DFT results

Cu2Ca2SbAs [Imma, #74]
functional: DFT (PBEsol)
electronic DOS in a window of about ±0.4 eV centered on the Fermi energy: 0.150 states/eV per atom
arithmetic mean of the Voigt and Reuss shear moduli: 37.10 GPa
E_Hill: 92.97 GPa
Γ-point frequency of the computational cell's topmost phonon branch: 228.0 cm-1
energy of mixing ΔE_mix (reference states: CaCuAs and CaCuSb, both in space group P4/nmm): 11.24 meV/atom
polycrystalline Poisson's ratio ν (Hill average): 0.253